Calculated properties

Task: estimate the HISS result for a near-interface V_Si for SiO₂ on polar-face 4H-SiC (model 3) (in 4H-SiC at 0.6 Å from interface 1, the Si-face (0001) side contacting SiO₂, (3C, 1O)-coordinated site) (remark: one site in one model; a metastable level in HSE06; the defect moves or rebonds away from this site; includes a wider rearrangement of the stack; the same calculation in HSE06 missed its lab check).
Answer: 0/-1 CTL referenced to the 4H-SiC VBM 2.83 eV